Calculated properties

Task: estimate the RPBE//rev-vdW-DF2 result for the formation of EtCp_ads and H_ads from EtCpH_ads on the Rh(100) slab (EtCpH: 1-ethylcyclopentadiene) (remark: not checked against measurements).
Answer: ΔE of reaction with adsorbates at infinite separation -0.82 eV

Q: What does optB88-vdW//rev-vdW-DF2 give for the reaction Al(EtCp)Cl2* → AlCl2* + (EtCp)* on Al-terminated Ni2Al3(10-11) (remark: this method puts whole depositions too far uphill)?
A: The ΔE of reaction with adsorbates at infinite separation is -0.30 eV.

Q: What does optB88-vdW//rev-vdW-DF2 give for HCOOH(ads) → HCOO(ads) + H(ads) on Me-amd-precovered (2.4 nm⁻²) Ru(10-15) (1.69 nm² cell, Me-amd: N,N'-dimethylacetamidinate) (remark: not checked against measurements)?
A: The ΔE of reaction with adsorbates at infinite separation is -1.23 eV.

Task: estimate the RPBE//rev-vdW-DF2 result for the reaction Me-amd* → CH3NC(CH3)NCH2* + H* on Al-terminated NiAl(100) (Me-amd: N,N'-dimethylacetamidinate) (remark: not checked against measurements).
Answer: ΔE of reaction with adsorbates at infinite separation -0.39 eV

Task: estimate the r2SCAN+rVV10//rev-vdW-DF2 result for the reaction CH3OH* → CH3O* + H* on Ir(211) precovered with 1.6 (EtCp) per nm² (1.82 nm² cell) (remark: not checked against measurements).
Answer: ΔE of reaction with adsorbates at infinite separation -0.95 eV

Task: estimate the optB88-vdW//rev-vdW-DF2 result for adsorbed CH3CHCHC(CH3)O → adsorbed CH3CCHC(CH3)O + adsorbed H on θ-CuAl2(101) with Al/Cu termination (remark: not checked against measurements; the surface itself rearranges).
Answer: ΔE of reaction with adsorbates at infinite separation 0.31 eV

Task: estimate the r2SCAN+rVV10//rev-vdW-DF2 result for the RuH(PF3)* fragmentation step giving RuH* + PF3* on a RuAl(110) slab with an Al/Ru mixed termination (remark: this method puts whole depositions too far uphill; a ligand is bound by another atom than usual; the slab's lower magnetic state isn't used).
Answer: ΔE of reaction with adsorbates at infinite separation 0.12 eV